Computed values

SnHg₄Se₄Te (#119)
functional: DFT-LDA
E_form: -0.13 eV per atom

In₄NP₃ (#8)
functional: PET-OMat-S (machine-learned potential)
cell volume per atom: 23.5 Å^3/atom

Pt₄AgTi₅ (#47)
functional: DFT (PBEsol)
near-Fermi-level density of states (DOS, window half-width ≈ 0.4 eV): 1.004 states/eV per atom
Hill-averaged shear modulus GH: 82.87 GPa
VRH Young's modulus: 217.8 GPa
highest zone-center phonon frequency of the computed cell: 286.2 cm^-1
Poisson's ratio (Voigt–Reuss–Hill average): 0.314
polycrystalline longitudinal sound velocity: 4.978 km/s

V2MoO8 (Cmm2), -0.75% uniaxial strain along [010]
functional: DFT (r2SCAN)
average strain perpendicular to the loading direction: 0.408 %